Q: What does r2SCAN on HSE06 geometries give for Sb on Sn's site next to Zn on Sn's site in rutile SnO2 (space group P42/mnm) (charge 0, spin 1/2, about Cs symmetry, nucleus: Sb with 6 O at 1.94 to 2.03 Å, part of the defect, 4.99 Å from the atom with the most spin) (remark: the isotropic part lacks core polarization; in a test radical the isotropic part was over 25% off the all-electron value)?
A: The ¹²¹Sb isotropic hyperfine parameter a is -1.18 MHz and the anisotropic HFCC A_dip(¹²¹Sb) (with A∥ = A_iso + 2A_dip) is 0.14 MHz.

Q: What does PBEsol on HSE06 geometries give for Sb on Y's site in cubic Y2O3 (space group Ia-3) (charge -3, spin 1/2, on the Y site with 6 O at a mean 2.28 Å, about C2 symmetry, nucleus: Sb with 2 O at 2.15 to 2.16 Å, part of the defect and with the most spin) (remark: this charge is never the stable one; the isotropic part lacks core polarization; in a test radical the isotropic part was over 25% off the all-electron value)?
A: The ¹²¹Sb isotropic hyperfine parameter a is -275 MHz and the anisotropic HFCC A_dip(¹²¹Sb) (with A∥ = A_iso + 2A_dip) is 370 MHz.